Task: estimate the EAM (force field) result for Ni<sub>4</sub>Fe [Immm, no. 71] (biaxially strained by +3% in the (100) plane).
Answer: volume 11.0 Å³ per atom

Task: estimate the HSE06 result for CdSr<sub>2</sub>Se<sub>3</sub> [Immm, no. 71].
Answer: theoretical bandgap energy 2.29 eV

Q: What does r²SCAN give for RuLaSrBaO<sub>6</sub> [R3, no. 146] (remark: not the ground state)?
A: The lowest optical phonon frequency at Γ (imaginary shown as negative) is 81.42 cm^-1.

Q: What does SOGGA11 give for CoCs<sub>2</sub>S<sub>2</sub>F [P-3m1, no. 164] (uniaxial strain ∥ [0001]: +0.75%)?
A: The total energy per atom referenced to zero strain is 0.109 meV atom⁻¹ and the tension-positive uniaxial stress is 0.408 GPa.

Q: What does r²SCAN give for CdAsP [I2<sub>1</sub>2<sub>1</sub>2<sub>1</sub>, no. 24]?
A: The bulk modulus K is 48 GPa.

Q: What does SevenNet-l3i5 (machine-learned potential) give for Ni5AuSn6 [R-3] (-2.25% biaxial strain in the (0001) plane, other dimensions held) (remark: without LO-TO splitting)?
A: The highest Γ-point phonon frequency is 252 cm^-1.

Q: What does HSE06 give for TaHf<sub>3</sub>O [Pm-3m, no. 221] (uniaxial strain ∥ [110]: +1.5%)?
A: The theoretical bandgap energy is 0.00 eV.

Q: What does HSE06 give for AlGaInP<sub>3</sub> [P3m1, no. 156] (biaxially strained by +1% in the (0001) plane)?
A: The theoretical E<sub>g</sub> (direct) is 1.902 eV.

Q: What does MS-PBEl give for Al<sub>6</sub>Ga<sub>3</sub>Zr<sub>2</sub>Hf [Fmmm, no. 69] (remark: doubtful: the cell isn't fully relaxed)?
A: The E<sub>f</sub> is -0.50 eV atom⁻¹.

Q: What does r²SCAN give for PbSnMgTe<sub>3</sub> [Imm2, no. 44]?
A: The volume is 31.4 Å³ per atom.

Task: estimate the r²SCAN result for AgAuZrMg [F-43m, no. 216].
Answer: E<sub>f</sub> -0.41 eV atom⁻¹

Q: What does HSE06 give for RbMgInF4 [I4mm]?
A: The theoretical bandgap energy is 4.14 eV.